formula; symmetry; case; theory; remark; result
e + SbOBr → O + SbBr+ + 2e (dissociative ionization, gas phase); -; -; r2SCAN-D4//ωB97X-D3(BJ); not checked against measurements; E_th (thermochemical, 0 K) 12.78 eV
SiMe3Cl adsorbed on bare amorphous InGaZnO4; -; molecular adsorption, coverage 0.86 nm⁻²; ωB97M-V//r2SCAN+rVV10; "not checked against measurements; one small patch, and a learned potential made the glass; at best metastable, as a reacted form is lower in r2SCAN+rVV10"; E_ads (negative for stable adsorption) -1.21 eV
the reaction hfac* + CH3OH* → Hhfac* + CH3O* on Ir(111); -; Hhfac: hexafluoroacetylacetone (enol), hfac: hexafluoroacetylacetonate; optB88-vdW//rev-vdW-DF2; "the same calculation in rev-vdW-DF2 missed its lab check; a lower minimum lies just before the saddle; the top lies below the separated reactants or products"; barrier height from the separately adsorbed reactants 0.01 eV
bare W(110) surface; -; "reaction Ru(EtCp)2 → C14H17Ru* + H* (by C-H scission; Ru(EtCp)2 = bis(ethylcyclopentadienyl)ruthenium) at a full inhibitor layer of trimethoxy(propyl)silane (bound by Si(nPr)(OMe)3 → SiC5H13O2* + CH2O* + ½ H2; 2.0 per nm²), less one molecule per cell,, surface cell area 1.48 nm², p = 10 Pa"; transition-state theory on rev-vdW-DF2//r2SCAN+rVV10; "not checked against measurements; the reference layer relaxed to a lower form; with estimated vibrations"; "Arrhenius E_a of the reaction from the adsorbed state at 250 °C 0.29 eV; decadic logarithm of the rate coefficient in s⁻¹ for reaction out of the adsorbed state at 250 °C 10.3; base-10 logarithm of the reverse rate coefficient in s⁻¹ at 250 °C 4.1; log10 γ (γ = reaction probability per collision) at 250 °C 0.0"
amorphous Al2O3 with 7.2 OH per nm²; -; full inhibitor layer of butanal (bound by butanal → C4H8O*), 1.11 nm² cell, 4.5 molecules per nm²; r2SCAN+rVV10; "one patch of a glass that a learned potential made; the slab has a lower form; this layer may not form"; largest gap diameter with the least tightly bound molecule missing 3.3 Å
polar orthorhombic (Pca2_1) ZrO₂, Y on 6.25% of cation sites, Si on 3.12% of cation sites, compensating O vacancies on 1.56% of O sites; -; zero stress, one Zr₂₉Y₂SiO₆₃ special quasirandom structure (SQS); LDA; not checked against measurements; "K_VRH 213 GPa; Hill shear modulus, G_H 91 GPa"
clean NiSi(010) surface (indexed in Pnma with b as the shortest axis); -; Co atom (bonded to 3 C and N, and to Si and Ni of the surface) of intact adsorbed Co(CO)3(NO), coverage 0.89 × 10¹⁴ cm⁻²; PBEsol ΔSCF on r2SCAN+rVV10 geometries; "its lab check passed, but had no case like this; the thin slab distorts; the surface is metastable, as it has a lower form; partly dissociated, with a bond stretched by over 18%; its calibration, in a metal, may not carry over; a bond of the surface opens; less sure for a transition metal in a compound"; E_B(Co 2p3/2) (E_F = 0, calibrated to one experimental line) 779.72 eV
gas-phase reaction Ru(MeCp)2 → Ru(cyclo[C(CH2)CHCHCHCH])(MeCp) + H; -; -; a collision-limit estimate on r2SCAN-D4//PBE0-D3(BJ) with Lindemann falloff; not checked against measurements; upper bound on the rate constant as log10(k/s⁻¹), 300 °C, 100 Pa N₂ -16.0
cubic RuAl; #221; ledge along [011] on the (100) surface terminated by the Al layer, stoichiometric step of single-layer height, not reconstructed, (2 1̄ 1) vicinal model, terrace width = 4.2 Å, energetically preferred edge termination (PBEsol, midpoint chemical potentials), lowest edge coordination number 6 at Al; GGA-PBEsol; the same calculation in r2SCAN+rVV10 missed its lab check; "step energy per repeat unit along the edge 1354 meV; step energy per unit length 321.7 meV/Å"
cubic Al₂Sc; #227; missing Al atom; r²SCAN; -; "relaxation volume in a 192-site supercell -4.5 Å^3; vacancy-to-nearest-Al distance 2.56 Å"
zinc-blende GaP; -; Au dopant on a Ga site, net spin moment: 1 μB for charge -1, 0 μB for charge -2; HSE06; such values missed their lab check; "luminescence band width at 0 K for capture of an electron by the defect with charge -1 0.13 eV; emission FWHM at 0 K for hole capture in charge state -2 0.13 eV"
antiparallel bilayer ZrSe₂ sliding from AbC AcB to AbC BaC stacking; -; ε_biaxial = +4%, registry given bottom first, anions in caps; LDA; "not checked against measurements; the LDA lacks long-range dispersion"; binding energy between the layers 11.10 meV/Å^2
gas-phase ion-pair dissociation e⁻ + H₂NCH₂CH₂NH₂ → NH₂CH₂CH₂NH⁺ (rearranged) + H⁻ + e⁻; -; parent molecule: ethylenediamine; ωB97M-V//ωB97X-D3(BJ); not checked against measurements; E_th (thermochemical, 0 K) 8.42 eV
gaseous BEt3; -; -; PBE0-D3(BJ); -; "B-C bond distance, center to ligand 1.572 Å; q(B) of the central atom, IAO 0.37 e; Bader partial charge on the B centre 1.99 e"
orthorhombic Lu₃Ru₂Ge₃; #63; structure optimized with r2SCAN, axes chosen so that c > b > a; PBEsol + Boltzmann transport with a constant mean free path; not checked against measurements; "orbital magnetoresistance with the field perpendicular to the current (three-axis average, field × mean free path = 100 T nm) 1.8 %; orbital magnetoresistance with the field perpendicular to the current (three-axis average, field × mean free path = 1000 T nm) 41 %; relative resistivity change from orbital motion in a longitudinal magnetic field, averaged over three axes at Bℓ = 100 T nm 0.66 %; relative resistivity change from orbital motion in a longitudinal magnetic field, averaged over three axes at Bℓ = 1000 T nm 11 %"
(101)-oriented alpha-cristobalite SiO₂ with 4.9 Q3 Si-OH surface sites per nm²; -; "band of the bend of OH bonded to Si (mixed with the Si-O stretch of OH bonded to Si; 3 modes per cell) at the reacting site after the step O-H* + HfBr4 → O-HfBr3* + HBr, computational cell 1.6 nm² in area"; r2SCAN+rVV10; "such values missed their lab check in r2SCAN+rVV10; the product may have lower forms; less sure, as it couples to atoms that were held"; "harmonic wavenumber of the lowest mode in the band 863 cm-1; harmonic vibrational frequency of the band's highest mode 896 cm-1; ν̃_harm (E ⊥ surface) 887 cm-1; harmonic wavenumber ν̃ probed by an in-plane electric field 873 cm-1"
CH₃NC adsorbate on Mo₅Si₃(110), Si-terminated; -; -; optB88-vdW//rev-vdW-DF2; the same calculation in rev-vdW-DF2 missed its lab check; E_form (ref. CH₄(g), NH₃(g), H₂(g)) 2.35 eV
clean rutile SnO₂(110) surface; -; reaction Sn(OCH3)4* + 4 H* (on O) → Sn vacancy holding 4 H + Sn(OCH3)4(g) at a top Sn atom (originally bonded to 5 O), periodic surface cell, 1.29 nm² in area; ωB97M-V//r2SCAN+rVV10; "not checked against measurements; a state may be metastable; sensitive to the slab's thickness"; E_des of the etch product 3.63 eV
wurtzite BeO; -; H at an interstitial site, charge state -1, free-carrier scattering neglected, directionally averaged; PBEsol (partly with r2SCAN force constants) + T-matrix and Boltzmann transport; "the same calculation in r2SCAN missed its lab check on dopants that give free carriers; the defect's scattering is probably a little low"; "defect concentration at which κ_latt(300 K) is 10% below its defect-free value 1e+19 cm^-3; defect concentration at which κ_latt(300 K) is 50% below its defect-free value 1.4e+20 cm^-3"
hexagonal SrPd₅; #191; -; RPBE + Boltzmann transport; the same calculation in r2SCAN missed its lab check; "ρ_ph along the a axis at 373 K 30.5 μΩ·cm; ρ_ph along the c axis at 373 K 23.6 μΩ·cm; phonon-limited electrical resistivity at 373 K, averaged over directions 27.8 μΩ·cm"
substitutional Cl at the O site in an amorphous SiO₂ stack between TaN(001) electrodes with 4.0 extra O/nm²; -; 2.5 Å from the outermost atomic plane of the electrode at interface 1, coordinated by 1 Si and 1 Ta, 8.0×10¹³ cm⁻²; HSE06; one site in one model; "Bader charge transfer from defect to electrode, in electrons gained by the electrode 0.54; q_B(Cl), the net Bader charge -0.77 e"
amorphous In-Ga-Zn oxide (In:Ga:Zn = 1:3:2); -; O atom (bonded to 2 In and 1 Ga at 1.84 to 2.16 Å), defect-free, quenched sample 3; r2SCAN with semicore states; "such values missed their lab check; a learned potential made the glass"; oxygen-17 quadrupolar coupling C_Q 5.40 MHz
amorphous Si3N4 with 4.3 NH2 and 4.3 NH per nm²; -; "C atom (in C6H10; bonded to 2 C, and to N of the surface) of reacted 3-hexyne (inserted into a surface Si-N bond), coverage 0.86 per nm²"; PBEsol ΔSCF on r2SCAN+rVV10 geometries; "its lab check passed, but had no case like this; one small patch, and a learned potential made the glass; the surface is metastable, as it has a lower form; other products may be lower"; C 1s binding energy (referenced to the vacuum level of the adsorbate-free surface, calibrated to one measured line) 289.23 eV
pair of bare Ru(0001) and, as its reference, amorphous TiO₂ with 4.1 OH/nm²; -; "initial uptake of bis(ethylcyclopentadienyl)ruthenium after the inhibitor butanal (100 Pa; a layer with a one-molecule gap in each cell wherever it stays), at 10 Pa precursor"; transition-state theory on r2SCAN+rVV10 (no better than guessing on published processes); "this method missed its lab check on sticking probabilities; first steps on ideal surfaces, not a film's selectivity; one patch of a glass that a learned potential made; this approach missed its lab check on selectivity; uptake on Ru(0001) may be too high; uptake on TiO2 is rough"; "lg of the substrate-to-substrate uptake rate ratio, Ru(0001) divided by TiO₂, T = 250 °C 11.3; lg of the substrate-to-substrate uptake rate ratio, Ru(0001) divided by TiO₂, T = 350 °C 9.8"